DFT results

Li incorporated on the In sublattice (Li(In)) in indium gallium zinc oxide (ZnInGaO4) [R3m, no. 160] (modeled as ordered, 1 x 10^20 defects per cm^3 of charge -2, ignoring phonon scattering by free carriers, mean over all directions) was studied in HSE06 (partly with r2SCAN force constants) + T-matrix and Boltzmann transport (remark: the same calculation in r2SCAN missed its lab check on dopants that give free carriers; the real, disordered material conducts heat much less well; rough, as an atom is too loosely held to be harmonic), where its lattice thermal conductivity at 300 K (with only the defect's mass change) equals 23.4 W/(m K).
interstitial H in amorphous In-Ga-Zn oxide (In:Ga:Zn = 5:1:6) (Fermi level at the conduction band minimum, against ½H2) was studied in DD-PBE0 (remark: a learned potential made the glass; not checked against measurements), where its standard deviation over sites of the formation energy (charge +1) equals 0.18 eV and its standard deviation over sites of the formation energy (charge -1, counting only the hydride at -1) equals 0.29 eV.
MoO2Br2 adsorbed on a full inhibitor layer of (dimethylamino)trimethylsilane (bound by SiMe3(NMe2) + H* → SiC3H9* + C2H7N; 2.8 per nm²), less one molecule per cell, on amorphous SiO2 surface bearing 4.1 OH groups per nm² (1.45 nm² slab cell, gas phase at 10 Pa) was studied in transition-state theory on HSE06-D3(BJ)//r2SCAN+rVV10 (remark: not checked against measurements; one patch of a glass that a learned potential made; the slab has a lower form; with estimated vibrations), where its log10 of the equilibrium fractional coverage by the intact molecule, ignoring reactions (400 °C) equals -8.6.
A surface Hf atom (bonded to 7 O, and to F of the adsorbate; 4.4 Å below the adsorbate-free surface's top heavy atom; one of 2 alike) beside reacted XeF2 (split into Xe (with no bond to the surface) and 2 × F (on Hf)) on amorphous HfO2 bearing 6.7 OH groups per square nanometer (surface concentration Γ = 0.84 nm⁻²) was studied in HSE06 ΔSCF on r2SCAN+rVV10 geometries (remark: its lab check passed, but had no case like this; one small patch, and a learned potential made the glass; other products may be lower; less sure for a transition metal in a compound), where its core-level Hf 4f7/2 binding-energy shift (relative to the substrate's own line) equals 0.11 eV.
face-centered cubic barium (at the r2SCAN equilibrium geometry) was studied in HSE06 + Boltzmann transport with a constant mean free path (remark: not checked against measurements; this method found a gap on its coarse mesh, which may be false; the lattice has imaginary phonons at 295 K in one or more functionals), where its transverse orbital magnetoresistance Δρ/ρ (averaged over three axes, with field times mean free path at 100 T nm) equals 16 %, its transverse orbital magnetoresistance Δρ/ρ (averaged over three axes, with field times mean free path at 1000 T nm) equals 370 %, its longitudinal orbital magnetoresistance Δρ/ρ (averaged over three axes, with field times mean free path at 100 T nm) equals 16 % and its longitudinal orbital magnetoresistance Δρ/ρ (averaged over three axes, with field times mean free path at 1000 T nm) equals 240 %.
Within GGA-PBEsol, polar orthorhombic (Pca21) HfO2 with La on 6.25% of the cation sites and compensating vacancies on 1.56% of the O sites (stress-free, one quasi-random Hf30La2O63 cell, uniform polarization reversal with oxygen crossing the cation planes, through Pbcm) (remark: not checked against measurements) is found to have a switching barrier of 153.2 meV per formula unit, an energy of the reversed state relative to the start, with the dopants left in place of 5.3 meV per formula unit and a spontaneous polarization (half the charge switched along c) of 66.5 μC/cm².
the gas-phase abstraction Ni(EtCp)2 + H → Ni(cyclo[C(CH2CH2)CHCHCHCH])(EtCp) + H2 was studied in PBE0-D3(BJ)//ωB97X-D3(BJ) (remark: the same calculation in ωB97M-V missed its lab check on activation energies; spin-contaminated; part of the path wasn't followed, so the barrier may be higher), where its activation enthalpy at 298 K (from separated reactants, doublet path) equals 26.7 kJ/mol.
Within RPBE + defect scattering theory, Ni incorporated on the Co sublattice (Ni(Co)) in cobalt monosilicide (CoSi) [P2_13, no. 198] (remark: not checked against measurements; only the initial slope, as a whole at.% may add far less; may not be converged with the cell's size) is found to have a residual resistivity in the dilute limit of 56.5 μΩ cm per at.%.
the gas-phase reaction Ni(MeCp)2 → Ni(MeCp) + MeCp was studied in ωB97M-V//PBE0-D3(BJ) (remark: not checked against measurements; unsure, as CCSD(T) disagrees), where its bond dissociation enthalpy at 298 K equals 333.0 kJ/mol, its Gibbs energy of reaction at 298 K and 1 bar equals 276 kJ/mol, its Gibbs energy of reaction at 500 K and 1 bar equals 235 kJ/mol and its Gibbs energy of reaction at 700 K and 1 bar equals 195 kJ/mol.
a lone rhodium adatom at a B step on Rh(111) whose edge has ruthenium in every second site was studied in GGA-PBEsol (remark: the same calculation in r2SCAN+rVV10 missed its lab check on barriers; the added element's arrangement is assumed), where its hopping barrier on the upper terrace equals 0.261 eV, its hopping barrier along the step's foot equals 0.802 eV, its barrier for descending the step by a hop, from its upper edge equals 0.294 eV, its Ehrlich-Schwoebel barrier by a hop (descent saddle less terrace saddle) equals -0.095 eV, its barrier for descending the step by exchange, from its upper edge equals 0.387 eV and its Ehrlich-Schwoebel barrier by exchange (descent saddle less terrace saddle) equals -0.002 eV.
Within RPBE//rev-vdW-DF2, CH3CH(CH3)NC(CH2)NCH(CH3)CH3* dissociation to CH3CH(CH3)NC(CH2)NC(CH3)CH3* + H* on the NiSi(111) surface exposing both Ni and Si (remark: not checked against measurements) is found to have a reaction energy (each species adsorbed separately) of 0.21 eV.
La on Ba's site in tetragonal BaTiO3 [P4mm] was studied in r²SCAN (remark: the perfect host is probably unstable at 0 K), where its Bader charge of the La atom (defect charge +1) equals 2.20 e.
the gas-phase dissociative ionization e⁻ + W(N2) → W + N2⁺ + 2 e⁻ was studied in PBE0-D3(BJ)//ωB97X-D3(BJ) (remark: not checked against measurements; includes a large, rough spin-orbit shift; a ground state's spin is unsure), where its thermochemical threshold energy at 0 K equals 16.26 eV.
The band of the antisymmetric C-H stretch of CH3 bonded to C (2 modes per cell) at the reacting site after the step EtSH → SEt* + H* (EtSH dissociates at a bond to H) on bare Co(0001) surface (lateral cell size 0.8 nm²) was studied in r2SCAN+rVV10 (remark: not checked against measurements; the product may have lower forms), where its infrared intensity (per cell, field normal to the surface) equals 9.9 km/mol.
Within DD-PBE0, oxygen vacancy (V_O) in amorphous indium gallium oxide with In:Ga = 1:5 (180-atom model no. 4) (remark: a learned potential made the glass; not checked against measurements; corrected for the glass's own relaxation) is found to have a transition level below conduction band (+2/0, between each charge's most stable site) of 0.64 eV.
the gas-phase reaction MgCp2 + H2O → MgCp(OH) + CpH was studied in ωB97M-V//PBE0-D3(BJ) (remark: not checked against measurements; the saddle lies below the separated products; the barrier from the reactants' complex may be much higher), where its activation enthalpy at 298 K (one step, from separated reactants) equals 24.5 kJ/mol, its Gibbs energy of activation at 298 K and 1 bar (one step, from separated reactants) equals 63 kJ/mol, its Gibbs energy of activation at 500 K and 1 bar (one step, from separated reactants) equals 90 kJ/mol and its Gibbs energy of activation at 700 K and 1 bar (one step, from separated reactants) equals 117 kJ/mol.
Within HSE06 on r2SCAN geometries, a Zn atom (bonded to 4 O at 1.89 to 2.02 Å) in amorphous indium gallium zinc oxide with an atomic ratio of In:Ga:Zn = 1:3:2 (defect-free, melt-quenched sample 7) (remark: such values missed their lab check; a learned potential made the glass) is found to have a quadrupole coupling C_Q of ⁶⁷Zn of -21.9 MHz.
dissociative ionization of gas-phase MoCl4 by electron impact to give MoCl3⁺ + Cl + 2e⁻ was studied in PBE0-D3(BJ)//ωB97X-D3(BJ) (remark: not checked against measurements), where its thermochemical threshold energy at 0 K equals 12.40 eV.
the third intermediate in the aqueous cleavage of the Ge-Ge bond of GeH(OH)2-GeH3 (a cluster model of germanium) by F⁻ (3 further explicit waters, etchant at 1 mol/L, associative path; at this point: with the bond broken and a new group on the center) was studied in B3LYP-D4/C-PCM, where its Ge-Ge distance (bond to the leaving group) equals 4.484 Å, its Ge-F distance (new bond) equals 1.872 Å and its angle between the new bond and the bond to the leaving group equals 139 degrees.
The reaction Si-O + HF → Si-F + H-O of one molecule with one Si-O bond in methyl-terminated OSG (SiCOH) with Me/Si = 1.0 (Si22C22O33H66 cell) (one site picked for a low-lying TS, d(Si–O) = 1.63 Å, ∠Si–O–Si = 132°, attacked Si bound to 3 O + 1 C, leaving O to 2 Si) was studied in rev-vdW-DF2 on r2SCAN+rVV10 geometries (remark: not checked against measurements; the glass is a bond-switching model), where its energy of the molecule beside the bond before it reacts (relative to the free gas and the empty glass) equals -0.53 eV.
Within r2SCAN+rVV10, the removal of one surface atom as RuCl4(g) on RuAl(110) surface carrying 12.0 adsorbed chlorine atoms per nm², with no adsorbates beforehand (lateral cell area of 1.00 nm²) (remark: not checked against measurements; a rebuilt layer, which a real surface needn't reach; an upper bound; r2SCAN+rVV10's magnetism here may be an artefact) is found to have a removal energy (at the easiest site found, with any ligands taken from the surface) of 6.17 eV.
Within PBE0-D3(BJ)//ωB97X-D3(BJ), the gas-phase formation of SiBr3Cl and HBr from SiBr4 and HCl by protonolysis (remark: the same calculation in ωB97M-V missed its lab check on activation energies) is found to have an activation enthalpy at 298 K (from separated reactants, singlet path) of 146.7 kJ/mol.
Within HSE, a Ga vacancy (V(Ga)) in gallium arsenide (GaAs) (spin state with total moment 2 μB for defect charge -1 and 1 μB for defect charge -2) (remark: from an extrapolated curve; such barriers missed their lab check, and real ones can be far lower) is found to have a classical capture barrier from the configuration-coordinate curves (electron capture at charge -1) of 0.52 eV, a Marcus capture barrier (electron capture at charge -1) of 0.79 eV, a classical capture barrier from the configuration-coordinate curves (hole capture at charge -2) of 0.33 eV and a Marcus capture barrier (hole capture at charge -2) of 0.19 eV.
An O vacancy (charge +1; the missing O was bonded to 3 Ga; nearest metals Ga at 1.8 Å, Ga at 2.0 Å, Ga at 2.2 Å, Ga at 3.1 Å and Zn at 3.1 Å) in amorphous indium gallium zinc oxide with an atomic ratio of In:Ga:Zn = 1:4:1 was studied in HSE06 on r2SCAN geometries (remark: not checked against measurements; a learned potential made the glass; it may ionize in a larger cell; this form is never the stable one in HSE06), where its standard deviation of the whole ESR pattern from In, Ga and H hyperfine splittings equals 98.7 mT, its standard deviation of the whole ESR pattern from In, Ga and H hyperfine splittings (without the nucleus that adds most) equals 22.9 mT and its participation ratio of the spin (as a share of a cell of about 170 atoms) equals 0.036.
Within DD-r2SCAN, Br incorporated on the O sublattice (Br(O)) in corundum (alumina) (spin state with total moment 2 μB for defect charge +3 and 1 μB for defect charge +2) (remark: one charge is never the lowest (negative U); the spin is unsure; such values missed their lab check) is found to have an emission width at 0 K (electron capture at charge +3) of 0.75 eV.
Experimentally, Li2AuBi (F-43m) has a = 6.65 Å (fcc, 16 atoms per cell, sample contained a second phase, X-ray diffraction). Li2AuBi [F-43m, no. 216] was studied in r²SCAN (remark: the lattice has imaginary phonons at 295 K in one or more functionals), where its lattice constant a equals 6.742 Å.
Within PBE0-D3(BJ)//ωB97X-D3(BJ), the product complex of the gas-phase reaction CoCp2 + Si(OH)(NH2)3 → Co(OSi(NH2)3)Cp + CpH (doublet; second reactant: a molecular model of a silanol on nitride; surface modeled: silicon nitride) (remark: not checked against measurements) is found to have an enthalpy at 298 K relative to the separated reactants of 31.5 kJ/mol.
Within a collision-limit estimate on CCSD(T)//PBE0-D3(BJ) with Lindemann falloff, the gas-phase reaction Al(CH3CH(CH2)CH3)2(MeCp) → Al(CH3CH(CH2)CH3)2 + MeCp (remark: not checked against measurements) is found to have a log10 of an upper bound on the rate constant in s⁻¹ (300 °C, in 100 Pa of N2) of -9.9.
Within r2SCAN-D4/SMD//B3LYP-D4, Si–O bond cleavage in Si(OH)2F-OSiH3 (SiO2 cluster model) by OH⁻ and N(CH3)4⁺ in aqueous solution (3 extra explicit H2O, [preassociated etchant] = 1 M, associative mechanism) (remark: this method missed its lab check) is found to have a Gibbs energy of the reactant complex relative to the separated reactants (25 °C) of -34.1 kJ/mol, a Gibbs energy of the first transition state relative to the separated reactants (Si-O forms and 2 H transfers, 25 °C) of 17.2 kJ/mol, a Gibbs energy of the intermediate relative to the separated reactants (adduct, 25 °C) of -27.1 kJ/mol, a Gibbs energy of the second transition state relative to the separated reactants (Si-O breaks, 25 °C) of 5.8 kJ/mol and a Gibbs energy of the product complex relative to the separated reactants (25 °C) of -42.9 kJ/mol.
Within r2SCAN+rVV10, an unsupported MgO(210) film (NaCl structure, Fm-3m, 9 cation layers) (bare surfaces) (remark: not checked against measurements) is found to have a mean cation Bader charge in cation layer 1 (counted from the surface, mean of both faces) of 1.67 e, a mean cation Bader charge in cation layer 2 (counted from the surface, mean of both faces) of 1.66 e, a mean cation Bader charge in cation layer 3 (counted from the surface, mean of both faces) of 1.67 e, a mean cation Bader charge in cation layer 4 (counted from the surface, mean of both faces) of 1.67 e and a mean cation Bader charge in cation layer 5 (counted from the surface, mean of both faces) of 1.67 e.
wurtzite GaN containing 25 at.% antimony relative to total cations (cell relaxed to zero stress, single Ga36Sb12N48 SQS, lowest-energy polarization inversion path found with no imposed uniformity, 48 f.u.) was studied in HSE06 on r2SCAN+rVV10 geometries (remark: not checked against measurements; the saddle is unconfirmed), where its switching barrier equals 41.6 meV per formula unit.
gaseous Ta(SiH2Br)Br4 was studied in ωB97X-D3(BJ), where its dipole moment equals 1.78 D.